Q: What does rVV10 give for Nb2ZnC in P63/mmc?
A: The cell volume per atom is 15 Å3/atom.

Task: estimate the CAM-B3LYP result for Al2PSb in R3m (-4.5% biaxial strain in the (10-10) plane).
Answer: computed bandgap 3.2 eV

Task: estimate the PET-MAD-S 1.6 (machine-learned potential) result for SnSi6C in P3m1 (P = 15 GPa).
Answer: cell volume per atom 17 Å3/atom

Q: What does r2SCAN+D3(BJ) give for ZnGaAlS2O2 in C2?
A: The direction-averaged optical dielectric constant is 4.267 and the long-wavelength index of refraction (isotropic average) is 2.066.

Task: estimate the r²SCAN result for Li3WO3F3 in R3.
Answer: density 5.025 g cm⁻³, average nearest-neighbor distance 1.905 Å, cell length a 5.052 Å, unit-cell edge length c 13.89 Å and Li–neighbour distance averaged over the 6 closest atoms 2.083 Å

Q: What does GGA-PBEsol give for ordered Mg0.5Cd0.25Zn0.25O in P-4m2?
A: The bulk modulus is 121 GPa.

Q: What does r²SCAN give for Mg2V3O8 in P6_3mc (remark: doubtful: the cells may differ in a second way, such as a distortion that only some of them made, so their differences needn't come from the stated change)?
A: The cell volume per atom is 10 Å3/atom.

Task: estimate the TM result for ordered Ga0.2Al0.8As0.4P0.6 in I-4m2.
Answer: cell volume per atom 21 Å3/atom

Q: What does HSE give for LiFe2IO6 in R3 (fixed LiNi2IO6 cell)?
A: The magnetic moment is 0.0 μB/atom.

Q: What does rSCAN give for CsZn2BO3Cl2 in R32 ((0001)-plane biaxial strain: -1.5%, cell clamped out of plane)?
A: The computed bandgap is 4.3 eV.

Q: What does r²SCAN give for InO in I4/mmm?
A: The cell volume per atom is 18 Å3/atom.

Task: estimate the LDA (VWN) result for ScTiFe4 in F-43m (remark: doubtful).
Answer: magnetic moment 1.0 μB/atom

Task: estimate the r²SCAN result for RaPbWO6 in P312 (remark: without LO-TO splitting).
Answer: highest optical phonon frequency at Γ 764 cm⁻¹

Q: What does r2SCAN+rVV10 give for ZrMn2O6 in P-31m (remark: not the ground state)?
A: The cell volume per atom is 10 Å3/atom.

Task: estimate the r²SCAN result for ordered YIn0.5Al0.5 in Amm2 (fixed Y2InSn cell).
Answer: electron-phonon interaction constant lambda 0.412 and electron mean free path λ (300 K) 3.768 nm

Q: What does PET-OMat-S (machine-learned potential) give for ScZrRuCo in P4mm (under biaxial strain of -1.2% in the (100) plane)?
A: The lowest optical phonon frequency at Γ (imaginary shown as negative) is 120.8 cm⁻¹.

Q: What does GGA-PBEsol give for Sr5Se4Te in Immm (+3.6% uniaxial strain along [001])?
A: The cell volume per atom is 32 Å3/atom.

Task: estimate the r²SCAN result for ordered Hf0.5Zr0.5SiO4 in I-4 (under biaxial strain of -1.2% in the (001) plane).
Answer: computed minimum direct band gap 5.134 eV

Task: estimate the HSEsol+SOC result for PbHOBr in P6_3mc.
Answer: computed bandgap 3.2 eV

Q: What does CAM-B3LYP give for NaAg2BiBr3Cl3 in P1 (remark: doubtful: the k-points may have missed a band edge, or a crossing of bands)?
A: The computed bandgap is 6.5 eV.

Task: estimate the LDA result for LiCaAs in P-6m2.
Answer: cell volume per atom 20 Å3/atom

Q: What does GGA-PBEsol give for Co2Al2Ge in P-3m1?
A: The lowest optical phonon frequency at Γ (imaginary shown as negative) is 155.9 cm⁻¹.

Q: What does GGA-PBEsol give for ordered Al0.5Ga1.5S3 in P1?
A: The modulus of rigidity (Hill average) is 24.38 GPa, the Hill Young's modulus EH is 59.14 GPa, the highest zone-center phonon frequency of the computed cell is 485.9 cm⁻¹, the mixing energy relative to Ga2S3 and Al2S3 in the Cc structure is 2.046 meV atom⁻¹, the ν (Hill average) is 0.213 and the polycrystalline P-wave velocity is 4.478 km s⁻¹.

Task: estimate the r²SCAN result for Li2TiCrS4 in P2/m.
Answer: ΔHf -1.5 eV/atom

Task: estimate the r²SCAN result for CoAu2CuSn2 in Immm (uniaxial strain ∥ [100]: +1.5%) (remark: not the ground state).
Answer: N(E) within ~0.2 eV of EF 0.432 states/eV per atom, spin polarization ratio near the Fermi energy -34.31 % and largest on-site spin moment 1.890 μ_B

Task: estimate the GGA-PBEsol result for CsRbPdCl4 in Pmmm.
Answer: static dielectric constant κ 5

Q: What does rVV10 give for Li2ZrCl6 in R-3?
A: The elastic modulus C13 is 7.45 GPa, the elastic modulus C33 is 28.31 GPa, the elastic modulus C44 is 6.01 GPa and the ν (Hill average) is 0.271.

Q: What does GGA-PBEsol give for K2AuCuTe2 in C2/m?
A: The lowest optical phonon frequency at Γ (imaginary shown as negative) is 12.76 cm⁻¹, the direction-averaged optical dielectric constant is 6.505 and the long-wavelength index of refraction (isotropic average) is 2.551.

Task: estimate the HSE result for ordered In0.6Al0.4P0.4Sb0.6 in R3m (under biaxial strain of +3% in the (0001) plane).
Answer: computed bandgap 0.3 eV

Q: What does AM05 give for VWSb4 in Cm?
A: The ΔHf is 0.1 eV/atom.

Q: What does r²SCAN give for ordered Cd0.2Mg0.8O in I-4m2 (+6.75% shear deformation between [001] and [100]) (remark: without LO-TO splitting)?
A: The highest optical phonon frequency at Γ is 657 cm⁻¹.

Task: estimate the vdW-DF-cx result for MnPdNi4 in F-43m.
Answer: magnetic moment 0.9 μB/atom